TiN (100), bare, reaction RuCpEt(CO)2 → Ru(C5H5)Et(CO)* + CO* (RuCpEt(CO)2 = dicarbonyl(cyclopentadienyl)(ethyl)ruthenium) at a full inhibitor layer of acetylacetone (enol) (bound by Hacac → C5H7O2* + ½ H2; 3.4 per nm²), A = 1.78 nm², P = 10 Pa by transition-state theory on optB88-vdW//r²SCAN+rVV10 (remark: not checked against measurements; from a constrained structure, not a true saddle; its electronic state is in doubt; the final products' energy is unknown; with estimated vibrations) -> log10 of the net rate per site in s⁻¹ at 150 °C, ignoring competing reactions -44.0, log10 of the net rate per site in s⁻¹ at 250 °C, ignoring competing reactions -36.0, log10 of the net rate per site in s⁻¹ at 350 °C, ignoring competing reactions -30.5
bare Cu(111) surface, reaction Ru(dmpd)2 → C14H21Ru* + H* (by C-H scission; Ru(dmpd)2 = bis(2,4-dimethylpentadienyl)ruthenium), 1.48 nm² periodic slab model by RPBE//r²SCAN+rVV10 (remark: not checked against measurements) -> reaction energy with the products still adsorbed, referenced to the separated reactants 1.74 eV
bare W(110), MoO2Br2 adsorbed on a full inhibitor layer of bis(dimethylamino)dimethylsilane (bound by SiMe2(NMe2)2 → SiC4H12N* + C2H6N*; 1.3 per nm²), 1.48 nm² cell by transition-state theory on rev-vdW-DF2//r²SCAN+rVV10 (remark: not checked against measurements; with estimated vibrations) -> kB T² d ln k_des/dT for molecular desorption at 400 °C 0.89 eV, decadic logarithm of the molecular desorption rate constant in s⁻¹ at 250 °C 10.6, decadic logarithm of the molecular desorption rate constant in s⁻¹ at 400 °C 12.5
amorphous HfO₂ surface bearing 6.7 OH groups per nm², reaction [C6H6N]* + HfCp(OMe)3 → OMe* + [C6H6N]Hf(C5H5)(OMe)2 (HfCp(OMe)3 = (cyclopentadienyl)trimethoxohafnium) at a full inhibitor layer of aniline (bound by aniline + OH* → C6H6N* + H2O; 4.2 per nm²), less one molecule per cell,, A = 1.19 nm², P = 10 Pa by transition-state theory on HSE06-D3(BJ)//r²SCAN+rVV10 (remark: not checked against measurements; from a constrained structure, not a true saddle; one patch of a glass that a learned potential made; the products lie above the transition state; with estimated vibrations) -> base-10 logarithm of the unimolecular rate constant from the adsorbed state in s⁻¹ at 250 °C -6.4
clean distorted cubic-phase TaN(100), full inhibitor layer of pyridine (bound by pyridine → C5H4N* + ½ H2), 5.2 molecules per nm² in a 1.54 nm² surface cell by r²SCAN+rVV10 (remark: this method missed its lab check on layers' densities and losses; its electronic state is in doubt; r2SCAN+rVV10's magnetism here may be an artefact) -> average ΔE of reaction per molecule -1.81 eV
amorphous MoO3 with 4.1 OH per nm² (a model of molybdenum's native oxide), carrying the product of O-H* + Ru(C6H6)(chd) → O-Ru(C6H6)(chd·H)*, reaction Ru(C6H6)(chd·H)* + H2 → Ru(chd·H)(H2)* + C6H6, A = 1.46 nm², P = 10 Pa by transition-state theory on r²SCAN+rVV10 (remark: not checked against measurements; a lower path may exist; from a constrained structure, not a true saddle; its electronic state is in doubt; one patch of a glass that a learned potential made; the precursor's own reaction is doubtful; with estimated vibrations) -> Arrhenius parameter Ea for the rate constant from the adsorbed state at 250 °C 1.50 eV, log10 of the prefactor of the reaction from the adsorbed state in s⁻¹ at 250 °C 11.4, base-10 logarithm of the unimolecular rate constant from the adsorbed state in s⁻¹ at 250 °C -3.1, log10 of the reactive uptake coefficient at 250 °C -16.3
amorphous Si₃N₄ film surface with NH₂ and NH site densities of 4.3 and 4.3 nm⁻², respectively, bis(ethylcyclopentadienyl)manganese adsorbed, 1.16 nm² periodic slab model by r²SCAN+rVV10 (remark: crowded by its periodic images; includes a change of spin, on which the methods differ by about 1 eV; one patch of a glass that a learned potential made; the slab has a lower form) -> nearest-neighbour distance from the molecule's C to surface H 2.23 Å, sum of the Bader net atomic charges over the adsorbed molecule -0.01 e
bare Co(0001) surface, reaction Ru(chd)(CO)3 → Ru(chd)(CO)2* + CO* (Ru(chd)(CO)3 = tricarbonyl(1,3-cyclohexadiene)ruthenium), A = 0.84 nm², P = 10 Pa by transition-state theory on rev-vdW-DF2//r²SCAN+rVV10 (remark: this method missed its lab check on sticking probabilities; a lower path may exist; a structure isn't fully relaxed) -> base-10 logarithm of the unimolecular rate constant from the adsorbed state in s⁻¹ at 250 °C 11.8
bare Ru(0001) surface, reaction Ru(acac)3 → C15H20O6Ru* + H* (by C-H scission; Ru(acac)3 = tris(acetylacetonato)ruthenium) at a full inhibitor layer of acetic acid (bound by AcOH → C2H3O2* + ½ H2; 7.6 per nm²), 1.57 nm² periodic slab model by r²SCAN+rVV10 (remark: the inhibitors move aside, over an unknown barrier) -> C–H distance of the forming or breaking bond in the activated complex 1.69 Å, H–Ru distance of the forming or breaking bond in the activated complex 1.98 Å, C–Ru distance of the forming or breaking bond in the activated complex 3.60 Å
Si(100)-(2×1), with one H on each dimer atom, carrying the product of Si-H* + Ru(tmm)(CO)3 → Si-Ru(CO)3(tmm·H)*, reaction Ru(CO)3(tmm·H)* + H2 → Ru(CO)2(tmm·H)(H2)* + CO, 1.18 nm² cell by optB88-vdW//r²SCAN+rVV10 (remark: not checked against measurements; from a constrained structure, not a true saddle; the precursor's own reaction is doubtful) -> activation energy from the adsorbed state 1.27 eV, transition-state energy referenced to the reactants at infinite separation 1.22 eV
bare Mo(110), reaction [O]* + MoOF4 → F* + [O]MoOF3* at a full inhibitor layer of acetic acid (bound by AcOH → C2H3O* + O* + ½ H2; 3.9 per nm²), 1.54 nm² cell, gas at 10 Pa by transition-state theory on optB88-vdW//r²SCAN+rVV10 (remark: not checked against measurements; the product can fall back, so it assumes a further step that takes 1 s; what leaves is a radical; with estimated vibrations) -> log10 of the net rate per site in s⁻¹ at 250 °C, ignoring competing reactions 3.5, log10 of the net rate per site in s⁻¹ at 400 °C, ignoring competing reactions -0.2, log10 of the net rate per site in s⁻¹ at 550 °C, ignoring competing reactions -2.5
amorphous Al₂O₃ surface bearing 7.2 OH groups per nm², reaction O-H* + MoCl5 → O-MoCl4* + HCl at a full inhibitor layer of FC6H4NH2 (bound by FC6H4NH2 + OH* → C6H5NF* + H2O; 3.6 per nm²), less one molecule per cell,, 1.11 nm² periodic slab model by r²SCAN+rVV10 (remark: one patch of a glass that a learned potential made; the slab has a lower form) -> H–Cl distance of the forming or breaking bond in the activated complex 1.42 Å, Mo–O distance of the forming or breaking bond in the activated complex 1.87 Å, O–H distance of the forming or breaking bond in the activated complex 1.43 Å, Mo–Cl distance of the forming or breaking bond in the activated complex 3.58 Å
wz-CoO(0001) with 5.7 bridging OH nm⁻², as a model of the native oxide on cobalt, reaction O-[C6H11]* + MoCl5 → O-MoCl4* + [C6H11]Cl* at a full inhibitor layer of 3-hexyne (bound by hexyne + H* → C6H11*; 2.8 per nm²), 1.40 nm² periodic slab model by rev-vdW-DF2//r²SCAN+rVV10 (remark: not checked against measurements; a product has no bond to the surface, and might desorb; a surface atom is drawn up, over an unknown barrier; its electronic state is in doubt; other bonds change too; this method nearly closes the oxide's gap) -> reaction energy with the products still adsorbed, referenced to the separated reactants -1.17 eV
methylated amorphous SiO2 (a model of SiOCH), with 2.8 Si-CH3 and 1.4 OH per nm², carrying the product of O-H* + Mo(NMe2)4 → O-Mo(NMe2)3* + HNMe2, reaction Mo(NMe2)3* + H2 → MoH(NMe2)2* + HNMe2, 1.45 nm² periodic slab model by ωB97M-V//r²SCAN+rVV10 (remark: not checked against measurements; one patch of a glass that a learned potential made; the reference surface isn't in its lowest form; the reference surface relaxed to a lower form; the slab may have a lower form) -> transition-state energy referenced to the reactants at infinite separation 0.97 eV
4H-SiC(0001), with one OH on each top Si atom, reaction Mo(PhEt)2 → Mo(PhEt)* + PhEt (Mo(PhEt)2 = bis(ethylbenzene)molybdenum), 0.98 nm² cell, gas at 10 Pa by transition-state theory on r²SCAN+rVV10 (remark: this method missed its lab check on sticking probabilities; a lower path may exist; crowded by its periodic images; on the hexagonally stacked one of this polytype's two terraces; the path was followed in a higher electronic state; the saddle covers only part of the step; the saddle may be that of another motion) -> log kb (base 10, backward reaction, s⁻¹) at 250 °C 2.6, log10 of the reactive uptake coefficient at 250 °C -19.6
RuO₂ (110), bare, HfCl4 adsorbed, 1.18 nm² periodic slab model by r²SCAN+rVV10 (remark: r2SCAN+rVV10's magnetism here may be an artefact) -> molecular ΔE_ads (negative for binding) -3.30 eV
bare NiAl(110), reaction [C4H9S]* + Hf(NMe2)4 → NMe2* + [C4H9S]Hf(NMe2)3 (Hf(NMe2)4 = tetrakis(dimethylamido)hafnium) at a full inhibitor layer of butanethiol (bound by BuSH → C4H9S* + ½ H2; 6.5 per nm²), 0.92 nm² cell by optB88-vdW//r²SCAN+rVV10 (remark: not checked against measurements; a higher saddle may lie on the way; a surface atom is drawn up, over an unknown barrier; an inhibitor lifts off the surface, over an unknown barrier; from a constrained structure, not a true saddle; includes a rearrangement of the surface; the products lie above the transition state; the top may be a constrained point on the way into the layer) -> transition-state energy referenced to the reactants at infinite separation 0.85 eV
Si₀.₅Ge₀.₅(100)-(2×1) with the dangling bond of each dimer atom saturated by one H, reaction Ge-H* + B2H6 → Ge-B2H5* + H2, A = 1.22 nm², P = 10 Pa by transition-state theory on ωB97M-V//r²SCAN+rVV10 (remark: r2SCAN+rVV10 missed its lab check on sticking probabilities; one random arrangement of the alloy; other bonds change too) -> Arrhenius parameter Ea for the rate constant from the adsorbed state at 250 °C 1.41 eV, base-10 logarithm of the unimolecular rate constant from the adsorbed state in s⁻¹ at 250 °C -1.5, log kb (base 10, backward reaction, s⁻¹) at 250 °C -1.9, log10 of the reactive uptake coefficient at 250 °C -14.3